aluminium [Fm3̄m], substitutional Ti-P pair (both on Al sites), 108-site supercell / DFT (r2SCAN) / Ti–P distance in the lowest-energy configuration found: 2.57 Å